Calculated properties

Formula & Space group & Method & Volume [Å³ per atom] \\
\hline
RhTeY & F4̄3m, #216 & rSCAN & 22.9 \\